DFT results

formula & space group & case & theory & remark & result \\
\hline
intermetallic ScPt$_2$Sn & P6$_3$/mmc, no. 194 & - & optB88-vdW & - & DOS within ~0.4 eV of E$_F$ 0.436 states/eV per atom \\
antimony thiophosphate & C222$_1$, no. 20 & - & SCAN & - & computed electronic band gap 2.14 eV \\
intermetallic Ca$_2$Rh & Fm$\bar{3}$m, no. 225 & (111) surface plane, film 15.7 angstroms in thickness & optB86b-vdW & doubtful: it includes the strain energy of another functional's geometry & specific surface energy 0.69 J m⁻² \\
intermetallic PtAg$_5$ & P4/mmm, no. 123 & (110) surface plane, film 8.0 angstroms in thickness & DFT (PBEsol) & - & specific surface energy 1.28 J m⁻² \\
In$_2$PdPt$_2$Zr$_3$Mg & Cm, no. 8 & neutral In-on-Zr antisite (In$_{\mathrm{Zr}}$) (13-fold site), supercell size: 27 atoms & r2SCAN+SOC & - & DOS within ~0.4 eV of E$_F$ 0.464 states/eV per atom \\
intermetallic Y$_2$Ru$_3$Co & R$\bar{3}$m, no. 166 & substitutional Hf impurity at the Y site (Hf$_{\mathrm{Y}}$), 25% Hf substitution & WC & - & DOS within ~0.4 eV of E$_F$ 1.134 states/eV per atom; electron spin polarization in an energy window around E$_F$ -16.58 %; total spin moment per cell 1.222 Bohr magnetons; maximum atom-resolved spin moment 0.820 Bohr magnetons \\
intermetallic Ba$_2$AuCu & R3m, no. 160 & (11$\bar{2}$0) surface plane, film 4.5 angstroms in thickness & r2SCAN+D4 & - & work function 2.66 eV \\
intermetallic RhCo$_2$Ni & P3m1, no. 156 & (11$\bar{2}$0) surface plane, film 5.1 angstroms in thickness & DFT (PBEsol) & - & mean nearest-neighbour (NN) spacing 2.384 angstrom; slab thickness between the outermost nuclei 4.004 angstrom; minimum interatomic distance 2.336 angstrom \\
intermetallic Ta$_4$ScV$_7$ & P2/m, no. 10 & large pair separation & PET-OMat-S (machine-learned potential) & - & pair interaction energy (negative = attractive) -0.029 eV \\
SrLa4Ag5 & P4/mmm & (110) surface, 8.0 Å film & AM05 & - & computed electronic band gap 0.00 eV \\
calcium magnesium oxide (Ca$_3$MgO$_4$) & Pmmm, no. 47 & neutral vacant Mg site (Vac$_{\mathrm{Mg}}$), supercell size: 32 atoms, reference: pure elements & DFT (PBEsol) & - & defect formation energy 7.35 eV \\
Ba2Au5SbAs2 & P-4m2 & - & PET-OMat-S (machine-learned potential) & - & B$_0$ 58 GPa \\
MgScZn3 & P21/m & neutral Sc interstitial, 40-atom cell & HSE06 hybrid DFT & - & DOS within ~0.4 eV of E$_F$ 0.384 states/eV per atom \\
Ba$_2$HgAsBi & Cmc2$_1$, no. 36 & (100) surface plane, film 4.8 angstroms in thickness & HSE06 hybrid DFT & - & computed lowest direct bandgap 1.083 eV \\
potassium gallium hydride (K$_3$GaH$_6$) & Fm$\bar{3}$m, no. 225 & - & r2SCAN+D3(BJ) & - & cell volume per atom 14.8 Å³/atom \\
Hf$_2$N$_2$Se & Immm, no. 71 & substitutional Bi impurity at the Se site (Bi$_{\mathrm{Se}}$), site fraction 1/5 & PBEsol+SOC & - & total spin moment per cell 0.968 Bohr magnetons; maximum atom-resolved spin moment 0.262 Bohr magnetons; maximum on-site orbital magnetic moment (absolute value) 0.110 Bohr magnetons \\